1. O/Au(111): PET-MAD (a learned potential) energy of adsorption of oxygen at 1/4 ML surface coverage -0.774 eV, differential O adsorption energy from 1/4 to 1/2 ML -0.172 eV, energy of adsorption of additional oxygen from 1/2 up to 1 monolayer coverage 1.41 eV, perpendicular O–substrate stretch at θ = 1/4 ML 360 cm-1
2. oxygen adlayer on a Pd(111) slab strained by +6%: PET-MAD (a learned potential) energy of adsorption of oxygen at 1/4 ML surface coverage -2.50 eV, differential O adsorption energy from 1/4 to 1/2 ML -1.99 eV, energy of adsorption of additional oxygen from 1/2 up to 1 monolayer coverage -0.834 eV, perpendicular O–substrate stretch at θ = 1/4 ML 383 cm-1